Computed values

1. amorphous In-Ga-Zn-O (In:Ga:Zn = 2:1:1), In atom (neighbours O at 2.14, 2.15, 2.26 and 2.32 Å; H at 1.73 Å; nearest metal Zn at 3.08 Å; 1.73 Å from the defect) at an O vacancy with one H 2.9 Å away (charge -1; as H on metal; the missing O was bonded to 2 In, 1 Ga and 1 Zn; the metals nearest to the vacant site are Ga at 1.6 Å, In at 1.9 Å, Zn at 2.3 Å, In at 2.3 Å and Zn at 3.0 Å): HSE06 on r²SCAN geometries (remark: such values missed their lab check, which had only other elements; a learned potential made the glass; it may ionize in a larger cell; metals trap two of the electrons, and in HSE06 such forms are almost never as stable as charge +1) indium-115 quadrupolar coupling C_Q -439 MHz, electric field gradient asymmetry parameter 0.20